Computed values

| Crystal | Symmetry | Functional | Computed band gap [eV] |
|---|---|---|---|
| Al2NP | Pmn21 | HSE06 | 1.07 |